Computed values

Crystal, Symmetry, Functional, Bulk elastic modulus [GPa]
ordered Fe3Ga0.5In0.5, No. 123, PET-OMat-S (machine-learned potential), 127